Formula, Symmetry, System, Theory, Result
Sc3Al2InN6, Cm, -, r2SCAN meta-GGA, effective mass of electrons 0.56 m_0
PbCdSeTe, R3m, "(11-20) surface, 6.4 Å thick", DFT-LDA, EA 3.60 eV
ordered Sc0.8Al0.2N, C2/m, -, DFT (PBE), volume 11.0 Å³ per atom
ordered In0.5Al0.5N, I-42d, "(110) surface, 8.3 Å thick", DFT (PBEsol), ionization potential 5.31 eV